Simulation summary

Crystal; Symmetry; System; Functional; Remark; Result
4H-SiC; P63mc; Cl on C's site next to interstitial H, 4H polytype, charge -1, spin 1/2, on the hexagonal site of C, about C1 symmetry, nucleus: Si with 4 C at 1.88 to 1.89 Å, 2.65 Å from the atom with the most spin; PBEsol on HSE06 geometries; the isotropic part lacks core polarization; "²⁹Si isotropic hf coupling (A_xx + A_yy + A_zz)/3 -32.8 MHz; b(²⁹Si) (A∥ = a + 2b) -1.26 MHz"
LaAu; Cmcm; axes a < c < b; PBEsol + Boltzmann transport with electron-phonon scattering; the same calculation in r2SCAN missed its lab check; "phonon-limited electrical resistivity along a at 295 K 23.1 micro-ohm cm; electron-phonon resistivity at 295 K along [010] 24.7 micro-ohm cm; ρ_c(295 K), phonon-limited 22.6 micro-ohm cm; electron-phonon resistivity ρ_e-ph at 295 K (inverse of the orientationally averaged conductivity) 23.5 micro-ohm cm; EMFP at 295 K (ρλ product / phonon-limited resistivity) 6.85 nm"
bare C54-TiSi2(001); -; C atom (bonded to H and 2 C) of intact adsorbed hexafluoroacetylacetone (enol), coverage 0.64 per nm²; RPBE ΔSCF on r2SCAN+rVV10 geometries; "its lab check passed, but had no case like this; the thin slab distorts; the surface is metastable, as it has a lower form"; binding energy E_b of the carbon 1s level with respect to the Fermi energy after calibration to one experimental line 284.55 eV
Mo-substitutional Ni in freestanding ML 2H-MoS2; -; -; dielectric-dependent range-separated hybrid r2SCAN; such values missed their lab check; "charge-state transition level (−/2−) referenced to the VBM 2.90 eV; charge-state transition level (−/2−) under the CBM -0.15 eV; ε(-1/-2) vs. vacuum -3.76 eV"
Ga3≡N• dangling bond near the Si3N4/polar GaN interfaces; -; 0.8 Å into the GaN from interface 2, the N face, (000-1), of GaN against Si3N4, total charge 0, reaction: N-H + H′2 → N-H′ + HH′; RPBE + transition-state theory with a kT/h prefactor; "one path at one site in one model; more than one step, with one saddle converged; not checked against measurements"; "log10 of the forward rate constant (s⁻¹) from the ZPE-corrected barrier at 125 °C -3.7; log10 of the forward rate constant (s⁻¹) from the ZPE-corrected barrier at 400 °C 3.3; log10 k_r (s⁻¹, ZPE-corrected, T = 125 °C) -3.7; log10 k_r (s⁻¹, ZPE-corrected, T = 400 °C) 3.3"
stepped H-covered Si(001)-(2×1) with SB steps of the rebonded type; -; "reaction Si3H8(g) + H* → SiH3* + Si2H6(g) (exchange with a surface group; the molecule's Si atom gives one of its own H atoms to the leaving group, and takes the surface's) at a surface Si atom that is rebonded to a step, 4.73 nm² supercell"; transition-state theory on RPBE//r2SCAN+rVV10; "not checked against measurements; a lower path may exist"; "decadic logarithm of the rate per available site in 1/s, from the gas phase over the barrier, at 1 Torr and 400 °C -14.3; decadic logarithm of the rate per available site in 1/s, from the gas phase over the barrier, at 1 Torr and 600 °C -10.7; decadic logarithm of the rate per available site in 1/s, from the gas phase over the barrier, at 1 Torr and 800 °C -8.4; decadic logarithm of the rate per available site in 1/s, from the gas phase over the barrier, at 1 Torr and 1000 °C -6.8"
methylated a-SiO2 (SiOCH model) with 2.8 Si-CH3 and 1.4 OH per nm²; -; phenylphosphonic acid adsorbed, surface cell area 1.45 nm²; rev-vdW-DF2//r2SCAN+rVV10; "not checked against measurements; one patch of a glass that a learned potential made; the slab may have a lower form"; E_ads of the molecule (negative = bound) -1.32 eV
O atom loss from gaseous POF2 to form PF2; -; -; CCSD(T)//ωB97X-D3(BJ); not checked against measurements; dissociation energy at 0 K 5.10 eV
a-HfO2 (6.7 OH/nm²); -; (cyclopentadienyl)tris(dimethylamido)zirconium adsorbed, surface cell area 1.19 nm²; ωB97M-V//r2SCAN+rVV10; "not checked against measurements; includes a rearrangement of the surface; one patch of a glass that a learned potential made"; E_ads of the molecule (negative = bound) -1.88 eV
the reaction AlH3Cl* → AlH3* + Cl* on Al-terminated Al3Ta(110); -; -; harmonic transition-state theory on optB88-vdW//rev-vdW-DF2; the same calculation in rev-vdW-DF2 missed its lab check on barriers; "log10 k_fwd (s⁻¹) at 200 °C 11.9; log10 k_fwd (s⁻¹) at 300 °C 12.2; log10 k_fwd (s⁻¹) at 400 °C 12.3; common logarithm of the rate constant of the back reaction in s⁻¹ per site, at 300 °C and unit coverages 11.2"
CH4 on the 0.25 ML hcp-O (2×2) precovered Ru(0001) surface; -; 0.99 intact molecules per nm²; r2SCAN+rVV10; -; "q_ads (Bader, net) 0.03 e; work function shift upon adsorption -0.37 eV"
H2PO4⁻-assisted hydrolysis of the Si–N bond in Si(NHSiH3)2(NH2)-NH2 (a silicon nitride cluster model) in aqueous solution; -; 3 additional explicit H₂O, etchant at 1 mol L⁻¹, associative reaction path; ωB97M-V/C-PCM//B3LYP-D4; this method missed its lab check; "Int3 adduct free energy vs. free reactants (25 °C) 17.4 kJ mol⁻¹; ΔG(INT4) vs. separated reactants (adduct, 25 °C) -14.8 kJ mol⁻¹; Gibbs energy at 25 °C of the fifth transition state, in which the silicon–oxygen bond breaks, measured from the separate reactants 37.5 kJ mol⁻¹; Gibbs free energy of the fifth intermediate (adduct) relative to the separated reactants at 25 °C 11.7 kJ mol⁻¹; Gibbs energy of the sixth activated complex (Si-N cleavage) minus the summed Gibbs energies of the isolated reactants at 25 °C 21.3 kJ mol⁻¹; product-complex free energy at 25 °C, referenced to the free reactants -39.5 kJ mol⁻¹"
an O vacancy with added 2 F near the interface of amorphous HfO2 on amorphous In2O3; -; 6.5 Å into the amorphous In2O3 from interface 1; DFT-r2SCAN; "one site in one model; a lower structure may be missing; not checked against measurements"; "E_b relative to 2 free F atoms (positive if bound), E_F at the VBM of a-In2O3 7.12 eV; total detachment energy of 2 F to free atoms, Fermi level at midgap of amorphous In2O3 7.89 eV; passivation energy gain relative to 2 free F atoms (positive = bound), for the Fermi level at E_C in a-In2O3 9.01 eV"
TaN(001)/a-HfO2/TaN(001) MIM structure with 4.8 added oxygen atoms per nm²; -; "Hf atom (bonded to 8 O at 2.02 to 2.48 Å; 3.5 Å into the amorphous HfO2 from the electrode's outer plane) in a stack"; DFT-r2SCAN; "one small model of the interface; the stack has a lower, rebuilt form"; Hf Bader charge (ground state) 2.75 e
clean W(100) surface; -; one impact of a neutral 15 eV He atom, incident along the normal, on a line that passes 1.87 Å from W at the top and 1.94 Å from W at the top, slab at 0 K, at the moment of the greatest force on the projectile; r2SCAN molecular dynamics; one trajectory, not a mean; "F_projectile 48.1 eV/Å; d(projectile–nearest W) 1.15 Å; projectile depth d below the host's uppermost atom (d < 0 above it) 0.41 Å; projectile kinetic energy E_k 0.51 eV"
isolated Ta⁰–Ta⁰ atom pair; -; lowest-energy state found, classical scattering from the repulsive branch, as a function of c.m. collision energy; scalar-relativistic PBE0; not checked against measurements; "σ_m at 100 eV 4.92 Å²; σ_m at 300 eV 3.39 Å²; σ_m at 1000 eV 2.08 Å²; σ_m at 3000 eV 1.24 Å²"